DFT results

## polar Pca2₁ phase of Hf₀.₅Zr₀.₅O₂ with 6.25 cat.% Y and 3.12 cat.% W, stress-free, Zr₁₅Hf₁₄Y₂WO₆₄ SQS supercell, one configuration
HSE06 results
remark: not checked against measurements
Hill bulk modulus: 199 GPa
Hill shear modulus: 107 GPa